Within r2SCAN meta-GGA, NiPtIr6 (P4/nmm) is found to have an electronic DOS in a window of about ±0.4 eV centered on the Fermi energy of 1.101 states/eV per atom, a spin polarisation near the Fermi level of -3.94 % and a maximum spin magnetic moment on a single atom of 0.874 Bohr magnetons.